DFT results

r2SCAN+rVV10 run on hexagonal ScRbBr3 in P6_3/mmc finished: formation energy = -1.88 eV atom⁻¹
r2SCAN+U run on Al7CrO10(OH)4 in P1 finished: modulus of rigidity = 152 GPa, tensile modulus = 366 GPa